DFT results

DFT (PBE) gives monoclinic Al2As5Ga2In4Sb3 (space group Cm, #8) a mixing enthalpy with respect to R3m In2GaAlSb4 and R3m In2GaAlAs4 of 14.46 meV atom⁻¹.